[binary-encounter-Bethe (BEB) theory on G0W0 levels//ωB97X-D3(BJ)] gaseous SnHEt3, name: triethylhydridotin (remark: this method missed its lab check): maximum total electron-impact ionization cross section = 23.4 Å²
[binary-encounter-Bethe (BEB) theory on G0W0 levels//ωB97X-D3(BJ)] gaseous SiH3(NsBu2), name: (di-sec-butylamino)silane (DSBAS) (remark: this method missed its lab check): maximum total electron-impact ionization cross section = 30.2 Å²
[binary-encounter-Bethe (BEB) theory on G0W0 levels//ωB97X-D3(BJ)] gaseous NbCl5(thf), name: pentachloro(tetrahydrofuran)niobium (remark: not checked against measurements): maximum total electron-impact ionization cross section = 34.5 Å², electron energy E_max at peak ionization cross section = 72 eV
[binary-encounter-Bethe (BEB) theory on Hartree-Fock orbitals with an ωB97M-V threshold] gaseous Ge(hmds), name: (bis(trimethylsilyl)amido)germanium (remark: this method missed its lab check): maximum total electron-impact ionization cross section = 29.1 Å²
[binary-encounter-Bethe (BEB) theory on G0W0 levels//ωB97X-D3(BJ)] gaseous TiCl3(NEtMe), name: trichloro(ethylmethylamido)titanium (remark: not checked against measurements): maximum total electron-impact ionization cross section = 24.6 Å², electron energy E_max at peak ionization cross section = 72 eV
[binary-encounter-Bethe (BEB) theory on G0W0 levels//ωB97X-D3(BJ)] gaseous SnCl2(OH), name: dichloro(hydroxo)tin (remark: this method missed its lab check): maximum total electron-impact ionization cross section = 12.4 Å²
[binary-encounter-Bethe (BEB) theory on Hartree-Fock orbitals with an ωB97M-V threshold] gaseous TiCl3(hfac), name: trichloro(hexafluoroacetylacetonato)titanium (remark: not checked against measurements): maximum total electron-impact ionization cross section = 25.3 Å², electron energy E_max at peak ionization cross section = 96 eV
[binary-encounter-Bethe (BEB) theory on G0W0 levels//ωB97X-D3(BJ)] gaseous Si(NEt2), name: (diethylamido)silicon (remark: this method missed its lab check): maximum total electron-impact ionization cross section = 18.1 Å²
[binary-encounter-Bethe (BEB) theory on G0W0 levels//ωB97X-D3(BJ)] gaseous P(SH), name: (sulfanyl)phosphorus (remark: this method missed its lab check; a ground state's spin is unsure): maximum total electron-impact ionization cross section = 8.29 Å²
[binary-encounter-Bethe (BEB) theory on G0W0 levels//ωB97X-D3(BJ)] gaseous Fe(CO)2(NO), name: dicarbonyl(nitrosyl)iron (remark: not checked against measurements; spin-contaminated): maximum total electron-impact ionization cross section = 13.4 Å², electron energy E_max at peak ionization cross section = 98 eV
[binary-encounter-Bethe (BEB) theory on G0W0 levels//ωB97X-D3(BJ)] gaseous ScCl3(AsH3), name: (arsine)trichloroscandium (remark: not checked against measurements): maximum total electron-impact ionization cross section = 19.0 Å², electron energy E_max at peak ionization cross section = 66 eV
[binary-encounter-Bethe (BEB) theory on G0W0 levels//ωB97X-D3(BJ)] gaseous MoCp2F2, name: bis(cyclopentadienyl)difluoromolybdenum (remark: not checked against measurements): maximum total electron-impact ionization cross section = 31.9 Å², electron energy E_max at peak ionization cross section = 78 eV
[binary-encounter-Bethe (BEB) theory on G0W0 levels//ωB97X-D3(BJ)] gaseous BMe2(dmae), name: (2-dimethylaminoethoxy)dimethylborane (remark: this method missed its lab check): maximum total electron-impact ionization cross section = 24.2 Å²
[binary-encounter-Bethe (BEB) theory on Hartree-Fock orbitals with an ωB97M-V threshold] gaseous ZnH(NH2), name: amidohydridozinc (remark: this method missed its lab check): maximum total electron-impact ionization cross section = 6.03 Å²
[binary-encounter-Bethe (BEB) theory on G0W0 levels//ωB97X-D3(BJ)] gaseous InCl2(OMe), name: dichloro(methoxo)indium (remark: this method missed its lab check): maximum total electron-impact ionization cross section = 15.3 Å²
[binary-encounter-Bethe (BEB) theory on Hartree-Fock orbitals with an ωB97M-V threshold] gaseous In(NH3), name: ammineindium (remark: this method missed its lab check): maximum total electron-impact ionization cross section = 8.97 Å²